Computed values

BaAu2Sb2 (#11) was studied in r2SCAN+rVV10, where its density equals 9.80 g/cm³, its energy above competing phases equals -15 meV/atom, its cohesive energy equals 3.76 eV/atom and its states at Fermi level equals 0.37 per eV per atom.
Within r2SCAN meta-GGA, Ca7La16BeSn8O48 (#1) is found to have a volume of 14.3 Å³ per atom.
Ca2Y2Se5 (#166) was studied in r2SCAN+rVV10, where its density equals 4.42 g/cm³ and its cohesive energy equals 5.17 eV/atom.
Na2ZnCoO4 (#13) was studied in r2SCAN meta-GGA, where its volume equals 10.0 Å³ per atom.
Within r2SCAN meta-GGA, HfPd5Sb2 (I4/mmm) is found to have a volume of 18.9 Å³ per atom.
Within r2SCAN+rVV10, a (110)-oriented TiGeSe3 surface (#70) is found to have a surface energy of 0.31 J/m².
Sr2CaBN3 (P4/mmm) was studied in r2SCAN meta-GGA, where its calculated least direct gap equals 1.24 eV.
Within r2SCAN+U, Ba4La8Fe8O29 (#3) (remark: the magnetic order is undecided) is found to have a net moment of 0.04 μB per atom.